compound, symmetry, case, theory, remark, result
AlTlPAs, P3m1, lattice parameters set to InAlPAs values, PET-OMAD-S (machine-learned potential), without LO-TO splitting, highest zone-center phonon 388 cm-1
PbZnSc2, P4/mmm, +3% axial strain in the [100] direction, PBEsol, -, lattice constant c 6.754 Å; density 7.301 g/cm³; mean distance to the nearest neighbour 2.954 Å; shortest distance from Zn to its first shell of neighbours 2.913 Å; longest distance from Zn to its first shell of neighbours 2.913 Å; mean transverse strain -1.432 %